Task: estimate the r2SCAN result for Ca(BF4)2 (space group C2/m).
Answer: elastic constant (C44) 21.4 GPa, elastic constant (C55) 17.6 GPa, elastic constant (C66) 23.0 GPa, elastic constant (C15) 10.4 GPa, elastic constant (C25) -20.2 GPa and elastic constant (C35) -2.5 GPa

Q: What does r2SCAN+rVV10 give for Ba8As4OF2 (space group I4/mmm)?
A: The elastic constant (C11) is 56.6 GPa, the elastic constant (C12) is 52.8 GPa, the elastic constant (C13) is 22.3 GPa, the elastic constant (C33) is 92.9 GPa, the elastic constant (C44) is 13.6 GPa and the elastic constant (C66) is 24.6 GPa.